Computed values

With r²SCAN+rVV10, we obtain for a free-standing (11-20) film of 10 cation layers cut from wurtzite (P63mc) GaN (with 1 HF taken up on each face per 29 Å² cell) (remark: not checked against measurements) a surface stress f along the 5.19 Å cell axis (f > 0 for tension) of -0.36 N/m, a surface stress σ_s perpendicular to the 5.19 Å cell vector (negative if compressive) of -1.09 N/m and a shear surface stress abs(f_12) (axis 1 along the 5.19 Å lattice vector) of 0.21 N/m.